Calculated properties

Crystal	System	Method	Remark	Activation energy of the reaction from the adsorbed state, from the local Arrhenius slope at 250 °C [eV]	log10 of the attempt frequency for reaction from the adsorbed state in s⁻¹ at 250 °C	log10(k/s⁻¹) from the adsorbed state at 250 °C	log10 of the reactive sticking probability at 250 °C
clean TiN(100) surface	reaction Ru(EtCp)(dmpd) → Ru(dmpd)* + EtCp* (Ru(EtCp)(dmpd) = (2,4-dimethylpentadienyl)(ethylcyclopentadienyl)ruthenium) at a full inhibitor layer of aniline (bound by aniline → C6H6N* + ½ H2; 4.5 per nm²), A = 1.78 nm², P = 10 Pa	transition-state theory on r2SCAN+rVV10	not checked against measurements; a structure isn't fully relaxed; a surface atom is drawn up, over an unknown barrier; from a constrained structure, not a true saddle; its electronic state is in doubt; with estimated vibrations	5.42	13.9	-38.3	-53.0